formula & space group & case & method & remark & computed band gap Eg [eV] \\
\hline
SrAuAs(110) slab & #109 & 6.2 Å thick & HSE03 & - & 0.81 \\
CuAg3O4 & #69 & - & HSE06 & doubtful: it relaxed to a cell whose proportions differ from the given one's by over 8% & 0.40 \\